alpha-Sn2P2O7
functional: DFT (r2SCAN)
electron effective mass: 0.77 m₀

C6H4BClF3NO2 (C2/c)
functional: rVV10
enthalpy of formation: -0.8 eV atom⁻¹

MnGeS4 (C2/m)
functional: rVV10
enthalpy of formation: -0.5 eV atom⁻¹

Au9In3Bi2Sb (R3), pressurized to 2 GPa
functional: DFT (LDA)
DOS within ~0.4 eV of EF: 0.334 states/eV per atom